DFT results

formula  space group  system  functional  remark  result
beta-Si3N4  -  germanium–hydrogen complex (Ge_{Si}–H_{i})  DFT-HSE06  -  pairing energy for (Ge_{Si}-H_{i})⁺ formed from Ge_{Si}⁰ + H_{i}⁺ (positive = bound) 0.06 eV; pairing energy for (Ge_{Si}-H_{i})⁻ formed from Ge_{Si}⁰ + H_{i}⁻ (positive = bound) 0.68 eV
monoclinic ZrO2  #14  carbon–scandium complex (C_{O}–Sc_{Zr})  PBE0  C_O–Sc_Zr(+3) has rearranged away from the named sites; the host may rearrange around C_O(+4)  pairing energy for (C_{O}-Sc_{Zr})³⁺ formed from C_{O}⁴⁺ + Sc_{Zr}⁻ (positive = bound) 1.64 eV
ZB GaAs  -  sulfur–vacancy complex (S_{As}–V_{As})  DFT-HSE06  S_As–v_As(-1) can rearrange into a lower defect; the host may rearrange around S_As–v_As(-1); S_As–v_As can rearrange into a lower defect; v_As can rearrange into a lower defect  pairing energy for (S_{As}-V_{As})⁻ formed from S_{As}⁺ + V_{As}⁻ + e⁻ (positive = bound) 0.61 eV
α-Al2O3  -  magnesium–vacancy complex (Mg_{Al}–V_{O})  DFT-HSE06  -  pairing energy for (Mg_{Al}-V_{O})⁺ formed from Mg_{Al}⁻ + V_{O}²⁺ (positive = bound) 1.24 eV; pairing energy for (Mg_{Al}-V_{O})⁰ formed from Mg_{Al}⁻ + V_{O}⁺ (positive = bound) 0.79 eV; pairing energy for (Mg_{Al}-V_{O})⁻ formed from Mg_{Al}⁻ + V_{O}⁰ (positive = bound) 0.19 eV